Simulation summary

1. amorphous Si₂N₂O with NH₂, OH and NH surface densities of 1.7, 3.4 and 3.4 nm⁻², respectively, etch step (*O)Si(OH)3 + H2O(g) + H2O(g) → *OH + H2O(g) + Si(OH)4(g) (H2O breaking the last Si-O back bond, with a second H2O as the proton's relay; once the site has reacted with 2 H2O), initial coordination shell of the reacting Si: 4 O at 1.62, 1.63, 1.63 and 1.68 Å, scissile bond 1.68 Å, supercell area 1.18 nm²: r2SCAN+rVV10 (remark: its edge-sharing tetrahedra may be unusually reactive; one patch of a glass that a learned potential made; one site of one small amorphous model; the surface is metastable, as it has a lower form) interatomic distance between the newly bonded O and H atoms in the product 0.97 Å